Simulation summary

Ba₃AlAs₃ [No. 64], neutral interstitial Li atom (Liᵢ), 28 atoms per supercell, pure elements as reference by MACE-MPA-0 (machine-learned potential) => energy of formation 0.19 eV
SrAg2Si2 [I4/mmm], (100) surface, 4.3 Å film by LDA => vacuum work function 3.90 eV
GeSiO₄ [No. 113], (001) face, thickness t = 11.1 Å by PBE0@PBE => ionisation energy 8.08 eV
Ca3Hg2 [P4/mbm], (100) surface, 8.4 Å film by PBEsol => nearest-neighbor distance averaged over all atoms 3.087 Å, film thickness measured between the outermost atomic centers 6.678 Å, minimum atomic pair distance r_min 3.051 Å
Fe₇Pd [No. 229] by PBE => net magnetization 2.33 μB/atom
CsKMg₂F₆ [No. 225] by PBEsol => bulk elastic modulus 73 GPa
Cd₂ZnSTe₂ [No. 156], (112̄0) face, thickness t = 6.5 Å by PBEsol => electron affinity χ 3.83 eV
Ag₂InGaTe₄ [No. 82] by PBEsol => density 6.021 g cm⁻³, nearest-neighbor distance averaged over all atoms 2.688 Å, lattice parameter a 6.346 Å, cell length c 12.47 Å, mean interatomic distance between indium and its 4 nearest neighbouring atoms 2.807 Å, mean interatomic distance between gallium and its 4 nearest neighbouring atoms 2.642 Å
Ru [No. 63] by r2SCAN => mean density of states in a window of roughly ±0.4 eV centred on EF 0.816 states/eV per atom
WMoTe₄ [No. 6] by vdW-DF-C09 => mean density of states in a window of roughly ±0.4 eV centred on EF 0.333 states/eV per atom
Al2SeS [P-6m2], neutral Al-on-Se antisite, 32-atom cell by LDA (remark: doubtful: the moment doesn't fit the electron count, so bands are partly filled on this k-mesh) => calculated gap between the highest occupied and lowest unoccupied levels 0.000 eV
marcasite-type RuAs₂ [No. 58] by PET-OMat-S (machine-learned potential) => formation energy -0.36 eV/atom
PbZnS2 [R3m] by PBEsol => hole effective mass mh* harmonically averaged over directions 0.690 m0
NbSiC₂ [No. 156] by PBEsol => lattice parameter a 3.207 Å, cell length c 16.36 Å
CoNiGeSi [No. 11] by SevenNet-l3i5 (machine-learned potential) => volume 12.8 A^3/atom
CuPt-ordered Ga2PAs [R3m], (11-20) surface, 9.8 Å film by PBE => surface energy σ 0.63 J/m2
YPdGe [F-43m], (110) surface, 9.1 Å film by PBE => vacuum work function 3.25 eV
rhombohedral WS₂, freestanding sheet, 2 ML by r2SCAN+rVV10 => energy of cleavage 0.37 J/m2
AsPNb₂O₈ [No. 7] by PBEsol => volume 13.0 A^3/atom
Na₂Mg₂SbAs [No. 51], substitutional Ge on the Sb site (GeSb), substituted fraction x = 1/4 by RPBE (remark: doubtful: it includes the strain energy of another functional's geometry) => ΔE_sub 1.44 eV
β-Si₃N₄, neutral N vacancy (VN) (site 1 of 2), 42-atom simulation cell by PBE+D3 => total spin magnetic moment of the cell 1 μB, highest spin magnetic moment among all atomic sites 0.270 μB
Hg2SeTe [P3m1], (11-20) surface, 4.6 Å film by MACE-MPA-0 (machine-learned potential) => surface energy σ 0.06 J/m2
InAl₂As₃ [No. 156], (112̄0) face, thickness t = 4.1 Å by PBEsol => ionisation energy 5.49 eV
IrPt [No. 123] by PBEsol => mean density of states in a window of roughly ±0.4 eV centred on EF 1.298 states/eV per atom, Drude plasma energy ħω_p averaged over directions 8.690 eV, ħω_p,ab 8.477 eV, intraband plasma frequency ωp (E ∥ c) 9.099 eV, direction-averaged ρλ 3.925 10⁻¹⁶ Ω m², ρλ perpendicular to the c-axis 4.146 10⁻¹⁶ Ω m²
HfTiO₄ [No. 18], (010) face, thickness t = 7.6 Å by PBEsol => electron affinity χ 3.85 eV
In₂GaAlAs₄ [No. 8] by HSE06@PBE => calculated direct band gap 0.944 eV
Co₃Pt₂Ni₃ [No. 99] by MACE-MPA-0 (machine-learned potential) => formation energy -0.07 eV/atom
In2GaP3 [P3m1] by PBE => calculated widest gap in the density of states around EF 0.634 eV, calculated gap between the highest occupied and lowest unoccupied levels 0.634 eV
Sr₂HfSnO₆ [No. 87], (100) face, thickness t = 8.5 Å by revPBE => calculated direct band gap 2.571 eV
GaAl5N6 [Cm], O substituting for N (site 2 of 6), 1 in 18 by AM05 => calculated widest gap in the density of states around EF 2.903 eV, calculated gap between the highest occupied and lowest unoccupied levels 0.000 eV
W₂MoN₃ [No. 8], (010) face, thickness t = 7.2 Å by PBE => vacuum work function 4.49 eV
K₄SeS₄ [No. 215] by MACE-MPA-0 (machine-learned potential) => bulk elastic modulus 17 GPa